Computed values

1. monoclinic Ba2AcPaN4 [P2/m, No. 10]: r2SCAN field gradient Vzz (Ac) 52.3 ×10²¹ V/m², field gradient's asymmetry (Ac) 0.91
2. triclinic AgGaI3Br [P1, No. 1]: r²SCAN+rVV10 mean electron effective mass 0.89 m_e
3. monoclinic Y2TaC2 [C2/c, No. 15]: r2SCAN (remark: metallic, and in good metals electrons carry most of the heat) bulk over shear modulus 1.38, longitudinal sound speed 5.76 km/s, transverse sound speed 3.49 km/s, mean sound speed 3.86 km/s, Debye temperature 444 K, minimum lattice thermal conductivity 1.1 W/(m K)
4. monoclinic CsInI4 [P2_1/c, No. 14]: HSE06 calculated least direct gap 3.15 eV, calculated band gap with spin-orbit coupling 2.94 eV, calculated least direct gap with spin-orbit coupling 2.94 eV
5. Hf3N2 [P-3m1]: r2SCAN interband ε2 (0.5 eV) 31, interband ε2 (0.75 eV) 28, interband ε2 (1 eV) 37, interband ε2 (1.25 eV) 27, interband ε2 (1.5 eV) 22, interband ε2 (2 eV) 16
6. orthorhombic Zr3Ru4P4 [Immm, No. 71]: r2SCAN absorption of a small sphere in water (400 to 700 nm) 11 μm²/μm³, absorption of a small sphere in water (700 to 1350 nm) 4.9 μm²/μm³
7. rhombohedral Zn4InAs3 [R-3m, No. 166]: r2SCAN daylight through a 10 nm film 23 %, width of hyperbolic range 0.02 eV, mean interband ε2 from 800 to 2500 nm 4.3
8. LaPt3Ge2 [P63/mmc]: r2SCAN resistivity times mean free path along worst axis 27.0 ×10⁻¹⁶ Ω m²
9. cubic TiCuAuIn [F-43m, No. 216]: r2SCAN net magnetic moment 0.0 μB/atom
10. triclinic C16H15N3S2 [P-1, No. 2]: r²SCAN+rVV10 calculated band gap 2.1 eV
11. tetragonal LaRu2Sn2 [I4/mmm, No. 139]: r2SCAN formation energy -0.4 eV/atom
12. cubic SrYPt4 [F-43m, No. 216]: r2SCAN bulk modulus 154 GPa
13. tetragonal FrPbI2Br [P4/mmm, No. 123]: r²SCAN+rVV10 band centre from the valence band top (filled shells, Br 4p) -2.42 eV
14. trigonal Ce2GeCl2 [P-3m1, No. 164]: r²SCAN+rVV10 site moments (Ce) 0.99 μB, site moments (Ge) -0.04 μB
15. orthorhombic BaSrGe3 [Cmcm, No. 63]: r2SCAN colour CIELAB (L*) 68, colour CIELAB (a*) 5, colour CIELAB (b*) -1, colour CIELAB (C*) 5
16. trigonal Y2Mg3Au4 [P-3m1, No. 164]: r2SCAN absorption of a small sphere in water (400 to 700 nm) 26 μm²/μm³, absorption of a small sphere in water (700 to 1350 nm) 4.2 μm²/μm³